Simulation summary

Crystal, Case, Functional, Remark, Result
near-interface V_N–F defect in the SiO2/GaN(1-100) stack, "d_int = 0.5 Å (in GaN, from interface #1)", HISS, one site in one model; not checked against measurements, binding energy relative to an isolated F atom with the Fermi level at the conduction band minimum of GaN (positive = bound) 4.92 eV
V_O + F near the interface of o-HfO2(100) on amorphous SiO2, "0.3 Å beyond interface 1, inside orthorhombic HfO2", hybrid DFT (HSE06), one site in one model; includes a wider rearrangement of the stack; not checked against measurements, "E_bind of F (isolated-atom reference, positive = stable against loss of the atom), same charge +1 with and without the atom 6.95 eV"
an O vacancy with added F near the interface of amorphous La2O3 on amorphous SiO2, 2.4 Å into the amorphous La2O3 from interface 1, HISS, one site in one model; includes a wider rearrangement of the stack; not checked against measurements, "E_bind of F (isolated-atom reference, positive = stable against loss of the atom), same charge -1 with and without the atom 6.85 eV"
regular As-As bond with an added F atom near the Al2O3/As-terminated GaAs(001) interface, "1.0 Å deep in GaAs, interface 1, top As-terminated GaAs(001)/Al2O3 interface", hybrid DFT (HSE06), one site in one model; the passivant doesn't stay bonded at the defect; the defect moves or rebonds away from this site; not checked against measurements, "E_bind of F (isolated-atom reference, positive = stable against loss of the atom), same charge 0 with and without the atom 4.31 eV"